Computed values

1. Se [P3121], neutral H interstitial, 27-atom cell, from the pure elements: PBE+D3(BJ) defect formation energy 0.75 eV
2. Al$_{6}$N$_{5}$P [P3m1, No. 156], neutral V$_{Al}$ defect (site 1 of 6), 36-atom cell, chemical potentials of the pure elements: PBE (remark: doubtful: it includes the strain energy of another functional's geometry) defect formation energy 5.74 eV